the reaction H2* → 2 H* on Si-terminated PtSi(011) (axes b < a < c) precovered with 5.1 CH3 per nm², 1.58 nm² cell by r2SCAN+rVV10//rev-vdW-DF2 (remark: the same calculation in rev-vdW-DF2 missed its lab check on clean surfaces' barriers) → activation energy (Ea) relative to the adsorbed reactant state 0.71 eV, Ea,rev (from separately adsorbed products) 0.70 eV, apparent activation barrier, referenced to the gas-phase reactant 0.68 eV, transition-state destabilization relative to the clean surface, both energies referenced to the gas (positive = less stable) 0.41 eV
RuSi (Pm-3m), triaxial tension, σ1 = σ2 = σ3 by DFT (r2SCAN) → dilatation (V − V0)/V0 at mean linear strain εm = 0.8% 2.4 %, dilatation (V − V0)/V0 at mean linear strain εm = 2% 6.1 %, dilatation (V − V0)/V0 at mean linear strain εm = 4% 12.5 %
galena (PbS) (Fm-3m), potassium interstitial, each chemical potential set to the energy per atom of the pure element by hybrid DFT (HSE06) (remark: a lower state may be missing; not checked against measurements) → defect formation energy at mid-gap 0.95 eV, most stable charge state with the Fermi level at midgap 1 e, defect formation energy at the valence band maximum (q = +1) 0.54 eV
the reaction CO2* → CO* + O* on Si-terminated Mo3Si(110) precovered with 17.0 O per nm², 1.35 nm² cell by optB88-vdW//rev-vdW-DF2 (remark: the same calculation in rev-vdW-DF2 missed its lab check on clean surfaces' barriers; the surface itself rearranges; the layer rearranges into a lower form than its reference; an adsorbed state may be short-lived; the layer has a lower arrangement that the search missed; counts from the reactant's rearranged layer; the top may be too high, as its layer is in a higher form than the reactant's; the search may have missed a lower arrangement of the layer; may include a further rebuilding of the surface) → activation energy (Ea) relative to the adsorbed reactant state 1.65 eV
fluorite CaF2, defect pair of a fluorine vacancy defect and oxygen incorporated on the fluorine sublattice, charge -1, C2v symmetry, local vibrational mode: the highest of 3 by DFT (r2SCAN) → kinetic energy distribution (KED) fraction for the O atom in the defect 0.71, kinetic energy fraction of the mode localized on the larger contributor of the 2 Ca neighbors at 2.21 Å from the defect O 0.04, lesser of the fractional contributions to the mode kinetic energy from the 2 Ca neighbours 2.21 Å away from the O of the defect 0.04, vibration angle of the defect's O atom from a ⟨110⟩ direction 1 °
SiH2Cl adsorbed on Si-terminated TaSi2(10-12) precovered with 6.5 I per nm², 1.53 nm² cell by r2SCAN+rVV10//rev-vdW-DF2 (remark: the same calculation in rev-vdW-DF2 missed its lab check on clean surfaces; an adsorbed state may be short-lived; the search may have missed a lower arrangement of the layer) → ΔE_form with SiH4, HCl and H2 gases as the energy reference -0.04 eV, E_ads − E_ads(clean surface), positive if weaker 1.83 eV
3C-SiC, sodium incorporated on the silicon sublattice, each chemical potential set to the energy per atom of the pure element by hybrid DFT (HSE06) (remark: not checked against measurements) → defect formation energy at the valence band maximum (q = +1) 7.16 eV
three-coordinated Si defect (2 × Si, 1 × O neighbors) near the interface of Si(001) with HfO2, 0.6 Å into the Si from interface 2, the lower (001) face of Si against HfO2, total charge 0, reaction: Si• + H2O → Si-OH + H by LC-ωPBE (remark: one path at one site in one model; the released atom ends up bonded, not free; an end point may not be fully relaxed; more than one step, with one saddle converged; not checked against measurements) → transition-state energy relative to the isolated neutral dangling bond and gas-phase H2O 0.89 eV
V_O near the a-Y2O3/a-SiO2 interface, a-SiO2 side, 3.0 Å from interface 1, site with 2 Si nearest neighbors by hybrid DFT (HSE06) (remark: one site in one model; a metastable level; this method missed its lab check; includes rebonding) → E − EV of amorphous Y2O3 for the vertical +1 → 0 transition 2.61 eV, E(q = 0, geometry of q = +1) − E(q = 0, relaxed geometry) 2.05 eV, mass-weighted atomic displacement on charge capture or emission, ΔQ (+1/0) 5.1 amu^½ Å
single F adatom on uncoated ZrN(100) by r2SCAN+rVV10 (remark: this method missed its lab check on barriers; the program warned about an electronic state) → lowest-barrier direction's hop activation energy 0.564 eV
monoclinic ZrO2 (P21/c), Ca on Zr's site next to Ge on Zr's site, charge -2, atom: O with 1 Ge at 1.82 Å, 1 Zr at 2.10 Å and 1 Ca at 2.34 Å, 1.8 Å from the defect by r2SCAN ΔSCF (remark: such values missed their lab check) → O 1s binding energy shift with respect to the corresponding site in the pristine bulk -0.53 eV, O 1s core-level shift with respect to the site-averaged pristine bulk value -0.76 eV, O 1s initial-state CLS vs. the equivalent site in defect-free bulk -0.65 eV, core-hole screening component of the oxygen 1s XPS chemical shift vs. the same crystallographic site in the defect-free crystal 0.12 eV
hydroxylated α-Al2O3(0001) surface with 15.3 bridging OH groups per nm², band of the Ru-C stretch of C bonded to O and Ru (mixed with the skeletal bend at C bonded to O and Ru; skeletal bend at Ru bonded to six C and O; one mode per cell) at the reacting site after the step Ru(chd)(CO)3 → Ru(chd)(CO)2* + CO (chd = 1,3-cyclohexadiene), 1.4 nm² surface cell by rev-vdW-DF2 (remark: the product may have lower forms) → average length of the stretching bonds 1.879 Å
substrate-free film of 7 cation layers cut parallel to (0001) from a wurtzite-type AlN crystal (P63mc), 2×2 cell of 33 Å², terminated by 3 OH⁻ (positive face) and 3 H⁺ (negative face), with 1 Al replaced by Ga in the surface cation layer at the negative face by r2SCAN on r2SCAN+rVV10 geometries (remark: the same calculation in r2SCAN+rVV10 missed its lab check) → Ga segregation energy relative to the film centre, negative when favourable -0.063 eV per Ga
bare, unpassivated (001) surface of the C54 polymorph of TiSi2, C atom (bonded to 2 H, and to 2 Si and Ti of the surface) of intact adsorbed CH2, surface coverage 0.64 nm⁻² by r2SCAN+rVV10 (remark: the thin slab distorts; the surface is metastable, as it has a lower form) → length of the shortest carbon–hydrogen bond 1.11 Å, maximum C–H bond length 1.12 Å, d_min(C_ads–Si_surf) 1.94 Å, d_max(C–Si_surf) 1.95 Å, C–Ti(surf) bond length 2.55 Å, perpendicular height above the outermost heavy atom of the adsorbate-free substrate 1.0 Å
gallium zinc oxide (amorphous, 2 Ga per 1 Zn), O atom (of a hydroxyl; neighbours Ga at 1.90 Å (which has 4 O), Zn at 2.11 Å (5 O), Zn at 2.14 Å (5 O); H at 1.000 Å; 1.0 Å from the defect) at interstitial H (charge +1; as a hydroxyl; nearest metals Ga at 2.3 Å, Zn at 2.4 Å, Ga at 2.5 Å, Ga at 2.5 Å and Zn at 2.6 Å) by LAK with a full core hole on r2SCAN geometries (remark: such values missed their lab check; a learned potential made the glass) → ΔE_onset (O K-edge XAS, relative to the same atom without the defect) 1.92 eV, O K-edge XAS centroid shift vs. the same atom in the defect-free structure 0.66 eV
beta-Si3N4, defect pair of titanium incorporated on the silicon sublattice and phosphorus incorporated on the silicon sublattice, defect charge of +1 by DFT (r2SCAN) → Bader charge of one Si atom 4.5 Å from the defect center 3.09 e